Ag1 Zr2 in I4/mmm, (001) surface, 18.2 Å film; PET-MAD-S 1.6 (machine-learned potential); E_surf: 2.5 J/m2
In1 N2 Sc1 in P4/mmm, (110) surface, 4.6 Å film; PET-OMAD-S (machine-learned potential); E_surf: 1.0 J/m2
Al4 Ga1 P3 Sb2 in R3m, (11-20) surface, 4.1 Å film; GGA-PBEsol; E_surf: 0.6 J/m2
2H-gallium phosphide, (10-10) surface, 13.3 Å film; rSCAN; E_surf: 0.8 J/m2 [observed: GaP (F-43m): surface energy = 2 J/m² (single crystal, (111) face, indentation bend fracture)]
iron in Fm-3m, (001) surface, 13.6 Å film; MEAM (force field); E_surf: 2.4 J/m2 [observed: Fe (phase not stated): mean surface energy = 1.95 J/m² (solid-vapor surface)]
AuAl in P21/m, (010) surface, 7.0 Å film; GGA-PBEsol (remark: doubtful: it includes the strain energy of another functional's geometry); E_surf: 1.2 J/m2
Ge1 Pd2 Si1 in Pmn21, (100) surface, 5.2 Å film; SevenNet-0 (machine-learned potential); E_surf: 0.8 J/m2
Nb2 Se3 in P21/m, (010) surface, 3.4 Å film; PET-OMAD-S (machine-learned potential); E_surf: 0.8 J/m2
LaCu2 in P6/mmm, (11-20) surface, 8.6 Å film; SevenNet-0 (machine-learned potential); E_surf: 1.0 J/m2
Hf1 N2 W1 in P-6m2, (11-20) surface, 7.3 Å film; revPBE (remark: doubtful: it includes the strain energy of another functional's geometry); E_surf: 2.3 J/m2
Co1 Cu3 Ni2 in Pmmm, (110) surface, 8.2 Å film; MACE-MPA-0 (machine-learned potential); E_surf: 1.7 J/m2
As1 Co1 Li1 in P4/nmm, (100) surface, 5.6 Å film; MACE-MPA-0 (machine-learned potential); E_surf: 1.1 J/m2